{"compound": "CrPt2Al", "space_group": "#123", "system": "Ga incorporated on the Al sublattice (GaAl), x_Ga = 12.5%", "method": "GGA-PBEsol", "unit-cell edge length a [Å]": 3.959, "c [Å]": 3.637, "mean distance between the dopant and its 12 nearest neighbours [Å]": 2.734, "relative variation of the volume per atom [%]": 0.189}
{"compound": "MgTl2SiSe4(100) slab", "space_group": "#121", "system": "4.0 Å thick", "method": "HSE", "calculated direct gap Eg,dir [eV]": 1.558}
{"compound": "Ba5SSe4(100) slab", "space_group": "#71", "system": "4.6 Å thick", "method": "HISS", "remark": "doubtful: it includes the strain energy of another functional's geometry", "surface energy γ [J m-2]": 0.49}
{"compound": "Ca3SiO", "space_group": "#74", "system": "Cr incorporated on the Ca sublattice (CrCa) (11-fold site), sublattice concentration 1/18", "method": "revPBE0", "total spin magnetic moment of the cell [Bohr magnetons]": 4, "highest spin magnetic moment among all atomic sites [Bohr magnetons]": 3.432}
{"compound": "TaPdZn2", "space_group": "P4/mmm", "system": "(110) surface, 6.1 Å film", "method": "HSE12", "remark": "doubtful: the k-mesh, or the interpolation on it, may be too coarse", "vacuum work function [eV]": 4.35}
{"compound": "Al10As3P5Sb2", "space_group": "#6", "method": "PET-OMat-S (machine-learned potential)", "bulk modulus B0 [GPa]": 79}
{"compound": "ScSb5Se3Te6", "space_group": "#1", "method": "HISS+SOC", "calculated largest spacing between adjacent energy levels near the Fermi level [eV]": 0.711, "calculated gap between the highest occupied and lowest unoccupied levels [eV]": 0.711}
{"compound": "Mo2Ru5Cu", "space_group": "#38", "method": "r²SCAN", "density of states N(E) averaged over approximately EF ± 0.4 eV [states/eV per atom]": 0.749}